Calculated properties

NbTiSiC in P$\bar{6}$m2, on the lattice of TiNbGaC by PBEsol => resistivity from phonons at 300 K (in the basal plane) 20.49 μΩ cm, resistivity from phonons at 300 K (along c) 48.90 μΩ cm, electron-phonon coupling constant λ 0.480, electrons' mean free path at 300 K 5.485 nm
SrCaAl2Si2O8F2 in C2 by GW (G0W0 from r2SCAN) => calculated smallest direct gap 8.186 eV